FeCo3(11-20) (space group R-3m, #166), 7.4 Å thick film
functional: r2SCAN
total magnetic moment per atom: 2.13 μB per atom

Ru2Pt3 (space group R-3m, #166)
functional: MACE-MPA-0 (machine-learned potential)
bulk modulus B: 279 GPa

MnGaSi(101) (space group I4/mmm, #139), 8.7 Å thick film
functional: r2SCAN+rVV10
remark: doubtful
surface energy σ: 1.61 J m-2

V2ReMoS8 (space group Pmm2, #25), Vac_S (q = 0) center (next to 2 Mo and 1 V), 24-atom supercell, elemental reference states
functional: PET-OMat-S (machine-learned potential)
remark: doubtful: it includes the strain energy of another functional's geometry
formation energy: 2.60 eV

Hf3In4(110) (space group P4/mbm, #127), 14.3 Å thick film
functional: HSE12
remark: doubtful: it includes the strain energy of another functional's geometry
surface energy σ: 1.14 J m-2

Y2Sb(101) (space group P4/nmm, #129), 11.7 Å thick film
functional: r2SCAN
electronic DOS in a window of about ±0.2 eV centered on the Fermi energy: 1.166 states/eV per atom

MgCdS2 (space group Pmc21, #26), Cd_i (q = 0) center, 32-atom supercell, elemental reference states
functional: r2SCAN
formation energy: 2.73 eV

Zr2InAl(100) (space group I-4m2, #119), 4.1 Å thick film
functional: TM
E_vac − EF: 3.81 eV